Computed values

compound  case  theory  remark  result
single F-for-O substitution in an amorphous oxide with cation composition In:Ga:Zn = 2:1:3  site-averaged value  HISS  a learned potential made the glass; not checked against measurements; some of its traps are shallow in r2SCAN, and may ionise in a larger cell  (+1/-1) charge transition level below the CBM -0.75 eV
interstitial H in amorphous In-Ga-Zn oxide (In:Ga:Zn = 1:1:4)  mean over sites  HSE06 (relaxed in HSE06)  a learned potential made the glass; not checked against measurements; the RPA puts such levels lower in energy  (+1/-1) CTL below the CBM (hydridic H only at charge -1) -0.78 eV
interstitial O in amorphous In-Ga-Zn oxide (In:Ga:Zn = 4:1:1)  at a site where it rests at charge 0 as a peroxide ion, with O bonded to In at 2.22 Å, In at 2.30 Å, In at 2.30 Å, and O bonded to In at 2.16 Å, In at 2.17 Å  DFT-r2SCAN  a learned potential made the glass; not checked against measurements, and a related check on crystals missed; a single hole may be bound too weakly; one site in one model; includes a lasting rearrangement of the glass  (0/-1) charge transition level below the CBM 0.04 eV; (-1/-2) charge transition level below the CBM 0.67 eV; (0/-1) charge transition level above the VBM 1.03 eV; (-1/-2) charge transition level above the VBM 0.40 eV
oxygen vacancy in amorphous indium–gallium oxide (In:Ga atomic ratio 1:2)  site-averaged value  DFT-r2SCAN  a learned potential made the glass; not checked against measurements; the RPA puts such levels lower in energy; some of its traps are shallow in r2SCAN, and may ionise in a larger cell  (+2/0) charge transition level below the CBM -0.16 eV; (+2/0) charge transition level below the conduction band minimum, after any downhill hop in each charge state -0.31 eV; (+2/0) level depth below EC, both charge states fixed at one site 0.00 eV
O interstitial in 1:4:1 (In:Ga:Zn) amorphous In-Ga-Zn oxide  at a site where it rests at charge 0 as a peroxide ion, with O bonded to Ga at 1.91 Å, Zn at 1.94 Å, and O bonded to Ga at 1.86 Å, In at 2.26 Å  DD-PBE0  a learned potential made the glass; not checked against measurements, and a related check on crystals missed; a single hole may be bound too weakly; one site in one model; includes a lasting rearrangement of the glass  (0/-1) charge transition level below the CBM 1.18 eV; (0/-1) charge transition level above the VBM 2.95 eV
O_i defect in amorphous Ga-Zn oxide, cation ratio Ga:Zn = 1:5  at the position where it settles into a peroxide moiety at charge 0, one O bridging Zn atoms at 1.99 and 2.02 Å, the other bridging Zn atoms at 2.05 and 2.12 Å  DFT-HSE06  a learned potential made the glass; not checked against measurements, and a related check on crystals missed; the RPA puts such levels lower in energy; one site in one model  (0/-2) charge transition level below the CBM 1.23 eV
an O vacancy in amorphous InGaZnO4 (cooled at 270 K/ps)  mean over sites  DFT-r2SCAN  a learned potential made the glass; not checked against measurements; the RPA puts such levels lower in energy; some of its traps are shallow in r2SCAN, and may ionise in a larger cell  (+2/0) charge transition level below the CBM -0.31 eV; (+2/0) charge transition level below the conduction band minimum, after any downhill hop in each charge state -0.37 eV; (+2/0) level depth below EC, both charge states fixed at one site -0.17 eV
single N-for-O substitution in an amorphous oxide with cation composition In:Ga:Zn = 5:1:3  O site, original bond lengths Zn–O 1.99 Å, In–O 2.08 Å, Zn–O 2.12 Å, In–O 2.19 Å  DD-PBE0  a learned potential made the glass; not checked against measurements, and a related check on crystals missed; a single hole may be bound too weakly; one site in one model; may include the glass's own relaxation  (+1/0) charge transition level below the CBM 0.74 eV; (0/-1) charge transition level below the CBM 0.90 eV; (+1/0) charge transition level above the VBM 2.13 eV; (0/-1) charge transition level above the VBM 1.98 eV
N-doped amorphous In-Zn-O (one N_O, In:Zn = 1:5)  at an O site with original Zn–O bonds of 2.08 and 2.08 Å and In–O bonds of 2.20 and 2.31 Å  DD-PBE0  a learned potential made the glass; not checked against measurements, and a related check on crystals missed; one site in one model  (+1/-1) charge transition level below the CBM 1.04 eV; (+1/-1) charge transition level above the VBM 1.77 eV
N-doped amorphous In-Ga-O (one N_O, In:Ga = 1:5)  O site originally coordinated by two Ga at 1.83 and 1.85 Å and one In at 2.13 Å  DFT-HSE06  a learned potential made the glass; not checked against measurements, and a related check on crystals missed; the RPA puts such levels lower in energy; one site in one model  (+1/-1) charge transition level below the CBM 1.40 eV
nitrogen-on-oxygen substitutional defect in Ga2O3 (amorphous)  3-fold O site, pre-defect bonds to Ga of 1.83/1.90/1.93 Å  DD-PBE0  a learned potential made the glass; not checked against measurements, and a related check on crystals missed; one site in one model  (+1/-1) charge transition level below the CBM 2.09 eV; (+1/-1) charge transition level above the VBM 2.65 eV
O vacancy holding two H in amorphous In-Ga-Zn oxide (In:Ga:Zn = 3:1:2)  site-averaged value  HISS  a learned potential made the glass; not checked against measurements  (+2/0) charge transition level below the CBM -0.56 eV; (+2/0) charge transition level below the conduction band minimum, after any downhill hop in each charge state -0.47 eV